formula & system & method & remark & energy of the final state relative to the neutral passivated site alone and a hole at the valence-band edge of Ge [eV] \\
\hline
a Ge dangling bond (backed by two Ge and one O) near the interface of Al2O3 on Ge(001) & 0.9 Å into the Ge from interface 1, the upper (001) face of Ge against Al2O3, total charge +1, reaction: Ge-H → bare Ge + H in a nearby bond & HISS & one path at one site in one model; the bonds that change differ from those named; an end point may not be fully relaxed; not checked against measurements & 0.53 \\